Formula, Space group, Theory, Result
GaAl2(PO4)3, "C2, #5", DFT (r2SCAN), effective mass of holes at 8° to the ab-plane normal 4.9 m0; hole effective mass mh* at 8° from [100] 19 m0; hole eff. mass (b direction) 25 m0
MnCoSi2, P4/mmm, DFT (r2SCAN), Bader volume averaged over Mn sites 10.3 Å³; Bader volume averaged over Co sites 11.1 Å³; Bader volume averaged over Si sites 10.0 Å³